Simulation summary

a (001)-oriented AgReO4 surface (I41/a, #88) (film thickness 5.7 Å) was studied in HSE06@PBE, where its calculated band gap equals 3.7 eV.
a (010)-oriented CoAuSi2 surface (Pmn21, #31) (film thickness 11.0 Å) was studied in PW91, where its calculated band gap equals 0.0 eV.